With SevenNet-l3i5 (machine-learned potential), we obtain for tetragonal TaNb2W3 [P4/mmm] a V/N of 17 Å3/atom. With DFT (PBEsol), we obtain for Ti2V2Mn [Fmmm] a density of states within about 0.4 eV of the Fermi energy of 1.379 states/eV per atom. Calculations on the neutral S self-interstitial (S_i) in orthorhombic NiSO4 (nickel(II) sulfate) [Cmcm] (48-atom supercell) with PBEsol+DMFT (remark: not the ground state) yield a largest long-lived d-shell local moment in the paramagnetic state of 1.883 μB and a max. d-shell μ_inst of 1.916 μB. Calculations on trigonal Rh2CoAl [P3m1] with hybrid DFT (HSE06) yield a magnetic moment per atom of 0.2 μB per atom. Calculations on the (001) surface plane of triclinic Sc2GeTe4 [P-1] (19.2 Å thick) with HSE03+SOC yield a computed electronic band gap of 0.6 eV. With HISS, we obtain for FeCoNi5Pt [Immm] (remark: doubtful: the cell isn't fully relaxed) a V/N of 13 Å3/atom. With DFT (r2SCAN), we obtain for a neutral Se-on-S antisite (Se_S) (site 3 of 4) in monoclinic CdZn5S4Se2 [Pm] (24-site supercell, all Δμ = 0 relative to the elemental phases) a ΔEf of 0.3 eV. Calculations on A15 trichromium silicide with OFR2 yield a density of states within about 0.4 eV of the Fermi energy of 0.687 states/eV per atom. With hybrid DFT (HSE06), we obtain for Zn at the Cu position (Zn_Cu) in stannite-type Cu2HgSiTe4 (1 in every 8 substituted) a computed largest spacing between adjacent energy levels near the Fermi level of 0.712 eV and a computed energy of the lowest unoccupied state relative to the highest occupied state of 0.000 eV. With DFT (PBEsol), we obtain for a (101) film of Ca2ScPd3 (about 10 Å thick (on the ordered crystal's own axes)) a density of states within about 0.2 eV of the Fermi energy of 0.611 states/eV per atom. Calculations on P substituting for Si (site 1 of 6) in Si3C2Ge [P1] (1 in 12) with vdW-DF2 (remark: doubtful: it includes the strain energy of another functional's geometry) yield a substitutional energy of 1.6 eV. With hybrid DFT (HSE06), we obtain for the (001) surface plane of monoclinic Pd6Au5Ag [P2/m] (20.6 Å thick) a density of states within about 0.2 eV of the Fermi energy of 0.363 states/eV per atom. Calculations on the (010) surface of ZrO2 [C2/m] (10.4 Å film) with DFT (r2SCAN) yield a surface formation energy of 1.6 J/m². Experiment gives ZrO2 (monoclinic, P21/c) a mean surface energy of 2.9 J/m² (surface enthalpy, hydrated surface, averaged over facets, calorimetry on nanoparticles). With DFT (r2SCAN), we obtain for a neutral Ge interstitial in Ge7Si [Pm] (64-atom cell) a max. displacement of host atoms of 0.141 Å. With MEAM (force field), we obtain for Pd7Ni5 [C2/m] (remark: without LO-TO splitting) a highest phonon wavenumber at q = 0 (without LO–TO splitting) of 236 cm⁻¹. With r2SCAN+SOC, we obtain for the (110) surface plane of orthorhombic V3GaC [Cmcm] (11.3 Å thick) an E_vac − EF of 3.7 eV.